Q: What does r2SCAN+rVV10 give for the reaction Sn-O + CH3OH → Sn-OCH3 + H-O of one molecule with one Sn-O bond in glassy SnO2 (at one 2.09 Å bond picked for a low product, with the attacked Sn bonded to 6 O, and the leaving O to 3 Sn at angles of 106° and 124° to the bond, with the molecule beside it, before it reacts) (remark: a learned potential made the glass; other bonds change too)?
A: The Bader charge on Sn at the site of attack is 2.55 e, the net Bader charge on the departing O is -1.28 e, the net atomic charge of the molecule's O from Bader analysis is -1.20 e and the QTAIM charge of the transferred H atom is 0.66 e.